Computed values

When Ga–P bond scission in Ga(OH)2(H2O)-PH2, a molecular model of GaP, via acidic hydrolysis with H3O⁺ in water (reactants plus 4 explicit H2O, etchant conc. 1 M, hydrolysis route) is calculated with ωB97M-V/C-PCM//B3LYP-D4 (remark: this method missed its lab check; includes the metal's uptake of water; the metal may hold too few waters), the relative Gibbs free energy of the intermediate at 25 °C (bond not yet cleaved, nothing new on the metal centre apart from water, separated reactants = 0) is -15.4 kJ mol⁻¹.

We ran PBEsol ΔSCF on r²SCAN+rVV10 geometries on an N atom (bonded to 2 C, and to Ta of the surface) of intact adsorbed pyridine on amorphous Ta2O5 surface at a coverage of 4.7 OH per nm² (coverage = 0.79/nm2) (remark: not checked against measurements; one small patch, and a learned potential made the glass; the surface is metastable, as it has a lower form) and found that its N 1s CLS relative to N bonded to 2 C in gas-phase pyridine is -0.24 eV.

We ran DD-r²SCAN on the Mg_Si–Si_N complex in beta-Si3N4 (on N bonded to 3 Si at 1.74 Å on average, magnetization 0 μB per cell at charge -1 and 1 μB per cell at charge -2, not the lowest-energy form at charge -1) (remark: such values missed their lab check) and found that its luminescence band width at 0 K for capture of an electron by the defect with charge -1 is 0.62 eV and its full width at half maximum of the emission band at 0 K for hole capture at charge -2 is 0.47 eV.

We ran HSE06 ΔSCF on r²SCAN geometries on the Ge_Y–Zr_Y complex in cubic Y2O3 (charge 0, on the Y site with 6 O at 2.28 Å and the Y site with 6 O at 2.25 to 2.33 Å, atom: Ge with 3 O at 2.00 to 2.06 Å, part of the defect) (remark: such values missed their lab check) and found that its Ge 2p BE shift referenced to the germanium-on-yttrium defect with charge +1 is -1.57 eV.

When surface-bound CH3CHNCH3 on aluminum-terminated NiAl(100) is calculated with rev-vdW-DF2 (remark: this method missed its lab check on binding energies), the harmonic ΔG_ads at 200 °C, 10 Pa is -1.07 eV, the harmonic ΔG_ads at 300 °C, 10 Pa is -0.78 eV and the harmonic ΔG_ads at 400 °C, 10 Pa is -0.50 eV.

When a C atom (bonded to 3 H and N; one of 10 alike) of intact adsorbed Ta(NMe2)5 on amorphous Al2O3 surface at a coverage of 7.2 OH per nm² (coverage = 0.45/nm2) is calculated with r²SCAN+rVV10 (remark: one small patch, and a learned potential made the glass; the surface is metastable, as it has a lower form; partly dissociated, with a bond stretched by over 18%; at best metastable, as a reacted form is lower; a bond of the surface opens), the min. C-H bond distance is 1.09 Å, the length of the longest carbon–hydrogen bond is 1.10 Å, the bond distance R(C–N) is 1.45 Å and the height h above the top non-H atom of the adsorbate-free slab is 1.4 Å.

When AlCl3 adsorbed on Al-terminated Al3Ta(110) precovered with 8.6 Cl per nm² (surface cell area 1.4 nm²) is calculated with rev-vdW-DF2 (remark: the surface itself rearranges; the layer rearranges into a higher form than its reference, and a lower one may exist; an adsorbed state may be short-lived; the layer has a lower arrangement that the search missed; may include a further rebuilding of the surface), the minimum Al(ads)-Al(surf) bond distance is 2.65 Å, the shortest Cl–Al bond length between adsorbate and surface is 2.35 Å and the d_max(Al-Cl) within the adsorbate is 2.32 Å.

We ran binary-encounter-Bethe (BEB) theory on Hartree-Fock orbitals with an ωB97M-V threshold on gaseous Ni(OH) (name: hydroxonickel) (remark: not checked against measurements; Hartree-Fock's electronic state differs from DFT's, so it's rougher) and found that its electron-impact total ionization cross section (TICS) at 10 eV is 0.245 Å², its electron-impact total ionization cross section (TICS) at 12 eV is 0.558 Å², its electron-impact total ionization cross section (TICS) at 15 eV is 1.21 Å² and its electron-impact total ionization cross section (TICS) at 20 eV is 2.21 Å².

We ran G0W0@ωB97X-D3(BJ)//ωB97X-D3(BJ) on gaseous InMe2(NH3) (name: amminedimethylindium) (remark: not checked against measurements) and found that its binding energy of occupied level 7 counted down from the HOMO, degenerate levels counted once is 13.3 eV, its binding energy of occupied level 8 counted down from the HOMO, degenerate levels counted once is 13.6 eV, its binding energy of occupied level 9 counted down from the HOMO, degenerate levels counted once is 17.9 eV, its binding energy of occupied level 10 counted down from the HOMO, degenerate levels counted once is 20.9 eV, its binding energy of occupied level 11 counted down from the HOMO, degenerate levels counted once is 22.9 eV and its binding energy of occupied level 12 counted down from the HOMO, degenerate levels counted once is 23.0 eV.

When P42/nmc-phase Hf0.5Zr0.5O2 whose cation sites are 12.5% Al and whose O sites are 3.12% vacant, the vacancies compensating the dopant (Hf14Zr14Al4O62 SQS supercell, one configuration, matched to the polar phase's (001) plane at -2% biaxial strain, own lowest-energy orientation) is calculated with r²SCAN+rVV10 (remark: this method missed its lab check; the tetragonal cell is distorted, and is tetragonal only on average), the energy relative to the monoclinic film is 8.9 meV per formula unit.

We ran HISS on the Se_O defect in monoclinic ZrO2 (at the O site with 3 Zr neighbors (average distance 2.09 Å), spin moment 0 μB in the +8 charge state and 1 μB in the +7 charge state) (remark: it has rearranged away from the named sites; one charge is never the lowest (negative U); an unsure charge correction; one vibration describes it poorly; from an extrapolated curve; such barriers missed their lab check, and real ones can be far lower) and found that its classical electron capture barrier at charge +8 from the configuration coordinate diagram is 1.81 eV.

When an O atom (bonded to 3 Zn; 2.68 Å from the defect) at interstitial H (charge -1; as H on metal; nearest metals Zn at 1.7 Å, Ga at 1.8 Å, Zn at 2.2 Å, Zn at 3.0 Å and Zn at 3.1 Å) in gallium zinc oxide (amorphous, 1 Ga per 5 Zn) is calculated with HSE06 on r²SCAN geometries (remark: such values missed their lab check; a learned potential made the glass; usually not the lowest form at this charge), the NQCC C_Q for ¹⁷O is 5.90 MHz.

We ran DFT-r2SCAN on Os on Mg's site in MgO (space group Fm-3m) (net spin 1 μB at charge +1 and 0 μB at charge 0) (remark: this method missed its lab check) and found that its (+/0) donor level above the valence band is 2.82 eV and its donor ionization energy (+/0) is 2.87 eV.

When the Sr_Hf defect in o-HfO2 (space group Pca21) (N↑ − N↓ equivalent to 2 μB at q = +2 and 1 μB at q = +1, higher-lying local minimum at q = +1) is calculated with HISS (remark: the same atoms are lower as another defect; such barriers missed their lab check, and real ones can be far lower), the Eb,p (classical, CC diagram, q = +1 before capture) is 0.02 eV and the non-radiative hole-capture barrier by Marcus theory, starting from charge state +1 is 0.02 eV.

When the band of the rock of BH2 bonded to Ge (one mode per cell) at the reacting site after the step BH3(g) → BH2* + H* (at two bonded surface atoms (bare Ge and bare Ge)) on H/Ge(110) (H-capped everywhere but the reacting site) (cell area 1.4 nm²) is calculated with rev-vdW-DF2 (remark: not checked against measurements; the product may have lower forms), the infrared intensity per cell for polarization perpendicular to the surface is 0.0 km/mol.

When an O atom (bonded to 3 In; 3.73 Å from the defect) at an O vacancy holding one H (charge -1; as H on metal; the missing O was bonded to 3 In and 1 Zn; nearest metals In at 2.0 Å, In at 2.0 Å, Zn at 2.3 Å, In at 2.5 Å and In at 3.7 Å) in a-InGaZnO (In:Ga:Zn = 5:1:3) is calculated with HSE06 on r²SCAN geometries (remark: such values missed their lab check; a learned potential made the glass; it may ionize in a larger cell; metals trap two of the electrons, and in HSE06 such forms are almost never as stable as charge +1), the NQCC C_Q for ¹⁷O is 6.47 MHz.

We ran DFT-r2SCAN on an O atom (bonded to 1 In and 2 Ga; to 2 In and 2 Ga without the defect; 2.75 Å from the defect) at an O vacancy holding one H (charge +1; as H on metal; the missing O was bonded to 2 In and 2 Ga; nearest metals In at 2.1 Å, Ga at 2.2 Å, Ga at 2.4 Å, In at 2.5 Å and Zn at 2.9 Å) in a-InGaZnO (In:Ga:Zn = 2:3:1) (remark: not checked against measurements; a learned potential made the glass; without the cell's charged background, about 0.2 eV higher per unit of positive charge; with the core hole its sign may differ) and found that its initial-state oxygen 1s core-electron binding energy minus its mean value in the film without defects is -0.66 eV and its initial-state contribution to the O 1s binding energy shift, referenced to the same atom with no defect present is -0.08 eV.

When an As vacancy near the interface of pseudomorphic In0.5Al0.5As on In0.5Ga0.5As(001) (3.7 Å deep in In0.5Ga0.5As from interface 1, site coordinated by 2 Ga and 2 In) is calculated with DFT-HSE06 (remark: one site in one model; one charge is only metastable; not converged with the cell's size; this method missed its lab check; includes rebonding), the mass-weighted atomic displacement on charge capture or emission, ΔQ (+1/-1) is 11.9 amu^½ Å.

We ran ωB97M-V//ωB97X-D3(BJ) on the homogeneous gas-phase protolytic reaction between SiBr3OH and H2O producing SiBr2(OH)2 and HBr and found that its ΔH of reaction at 298 K is -29.4 kJ mol⁻¹, its molar Gibbs energy change on reaction at 100 °C and a pressure of 1 bar is -29.1 kJ mol⁻¹, its molar Gibbs energy change on reaction at 200 °C and a pressure of 1 bar is -29.2 kJ mol⁻¹, its molar Gibbs energy change on reaction at 300 °C and a pressure of 1 bar is -29.4 kJ mol⁻¹ and its molar Gibbs energy change on reaction at 400 °C and a pressure of 1 bar is -29.7 kJ mol⁻¹.

We ran HSE06 on r²SCAN+rVV10 geometries on Hf0.5Zr0.5O2 in space group Pca2₁ (No. 29) ((101) thin film, in-plane biaxial strain -2%, one Hf16Zr16O64 quasirandom supercell, homogeneous ferroelectric switching along the polar/spacer layer-exchange path) (remark: not checked against measurements; may be too low, as this method's own top may lie elsewhere) and found that its energy barrier for polarization reversal is 21.2 meV per formula unit.

When the reaction O-InMe2* + MeOH → O-InMe(OMe)* + CH4 (co-reactant's ligand exchange; following O-H* + InMe3 → O-InMe2* + CH4; the grafted In is bonded to one O and one OH of the surface) on α-cristobalite SiO2(101) with a single-silanol density of 4.9 nm⁻² (1.63 nm² supercell) is calculated with HSE06-D3(BJ)//r²SCAN+rVV10 with a CCSD(T) cluster correction (remark: r2SCAN+rVV10 missed its lab check on barriers), the E(TS) − E(adsorbed reactants) is 1.33 eV, the energy of the transition state with respect to the infinitely separated reactants is 0.47 eV and the Ea,rev (from adsorbed products) is 1.55 eV.

When the reaction Zn* + 2 F* + Hacac(g) → Zn vacancy + ZnF(acac)(g) + HF(g) at a top Zn atom (originally bonded to 5 F) on ZnF2(101) surface (1.32 nm² surface cell) is calculated with r²SCAN+rVV10 (remark: this method missed its lab check on which materials etch), the ΔE_rxn per atom removed (overall reaction) is 3.18 eV.

We ran DFT-HSE06 on the Mg_Si–P_C complex in 4H-SiC (on the quasi-cubic site of C and the quasi-cubic site of Si, net spin 1 μB at charge 0 and 0 μB at charge -1) (remark: from an extrapolated curve; such barriers missed their lab check, and real ones can be far lower) and found that its Eb,p (classical, CC diagram, q = -1 before capture) is 0.26 eV.

We ran rev-vdW-DF2 on the surface reaction H2O* → OH* + H* on the (110) face of molybdenum with 1.1 preadsorbed C6H5CH3 per nm² (surface cell area 1.75 nm²) (remark: not checked against measurements) and found that its energy change of the surface reaction, each species adsorbed on its own is -1.44 eV.

When Rh interstitial in a-W2N (largest interstitial voids as initial sites, relaxed, arithmetic mean over sites) is calculated with RPBE on r²SCAN geometries (remark: the same calculation in r2SCAN missed its lab check; a learned potential made the glass; the glass settled further at some sites; an estimate, as the glass settled further at some sites; single hops understate the barrier to diffusion), the solution energy at the transition state of the lowest-barrier hop (bulk Rh reference) is 1.70 eV.

When a surface Al atom (bonded to 6 Al, and to Cl of the adsorbate; 0.4 Å above the adsorbate-free surface's top heavy atom; one of 2 alike) beside reacted Cl2 (split into 2 × Cl (on Al)) on uncovered (111) face of aluminum (coverage = 0.91/nm2) is calculated with PBEsol ΔSCF on r²SCAN+rVV10 geometries (remark: its lab check passed, but had no case like this; other products may be lower), the Al 2p3/2 core-level binding energy relative to EF (calibrated against one experimental peak) is 73.02 eV and the EB(Al 2p3/2) − EB(substrate Al 2p3/2) is 0.38 eV.

When an ordered monolayer of the thiol C6HF5S (R-SH → RS* + ½ H2, R = pentafluorophenyl) on clean Ir(111) single-crystal surface (Γ = 3.14 molecules nm⁻², 2/cell) is calculated with rev-vdW-DF2 (remark: not checked against measurements; a thicker slab probably binds a little more strongly; a ring has leant over, and binds through its carbons), the energy change per molecule on reaction of the gas with the uncoated surface (negative if energy is released) is -1.95 eV and the ΔE_rxn per unit area (vs uncoated surface + gas, negative if exothermic) is -6.1 eV/nm².

When an O atom (bonded to 2 Ga; 2.56 Å from the defect) at an O vacancy holding one H (charge +1; as H on metal; the missing O was bonded to 3 Ga; nearest metals Ga at 1.5 Å, Ga at 1.9 Å, Ga at 3.4 Å, Ga at 3.6 Å and Ga at 3.6 Å) in amorphous In-Ga oxide (In:Ga = 1:5) is calculated with LAK on r²SCAN geometries (remark: such values missed their lab check; a learned potential made the glass; includes a lasting rearrangement of the glass), the NQCC C_Q for ¹⁷O is -6.94 MHz.

We ran PBEsol on r²SCAN geometries on an extra Ni atom in amorphous As2Se3 (charge -1, Fermi level at mid-gap, mean over cells' lowest sites) (remark: not checked against measurements; a learned potential made the glass; the guest binds to a flaw of the glass in some cells) and found that its dissolution energy relative to bulk Ni is -0.03 eV and its solution energy referenced to the isolated Ni atom is -5.49 eV.

We ran r²SCAN-D4/SMD//B3LYP-D4 on the aqueous cleavage of the Si-Si bond of SiH(SiH3)F-SiH3 (a cluster model of silicon) by water (helped by NH3) (3 further explicit waters, etchant at 1 mol/L, associative path) (remark: this method missed its lab check) and found that its largest free energy barrier at 25 °C measured from the reactants or any preceding minimum is 47.2 kJ mol⁻¹ and its log10 of the Eyring rate constant per bond (s⁻¹) at 25 °C and 1 M etchant is 4.5.

We ran DFT-HSE06 on the B_Ge–F_i complex in zinc-blende Si0.5Ge0.5 (an ordered alloy, charge -1, spin 1/2, about Cs symmetry, nucleus: Si with 4 Ge at 2.35 to 2.40 Å, 2.35 Å from the atom with the most spin) (remark: this charge is never the stable one; probably depends on the cell's size; the isotropic part lacks core polarization) and found that its isotropic hyperfine interaction with the ²⁹Si nucleus is -55.3 MHz and its anisotropic ²⁹Si hyperfine constant b (A∥ = a + 2b) is -1.38 MHz.

When the aqueous cleavage of the Si-N bond of Si(NH2)2(OH)-NH2 (a cluster model of silicon nitride) by OH⁻ with N(CH3)4⁺ (3 further explicit waters, etchant at 1 mol/L, its parts already together, associative path) is calculated with ωB97M-V/SMD//B3LYP-D4 (remark: this method missed its lab check), the relative Gibbs energy of the pre-reactive complex (25 °C, separated reactants as zero) is 2.0 kJ mol⁻¹, the Gibbs energy of activation for TS1 measured from the separated reactants (Si-O formation and H transfer, 25 °C) is 61.0 kJ mol⁻¹, the ΔG for forming the first intermediate, an adduct, from the separate reactants at 25 °C is 25.3 kJ mol⁻¹, the relative Gibbs energy of TS2 (hydrogen transfer, 25 °C, separated reactants as zero) is 36.4 kJ mol⁻¹, the relative Gibbs energy of the adduct INT2 (25 °C, separated reactants as zero) is 3.5 kJ mol⁻¹ and the ΔG(isolated reactants → TS3) at 25 °C with Si-N bond breaking and H transfer in TS3 is 5.1 kJ mol⁻¹.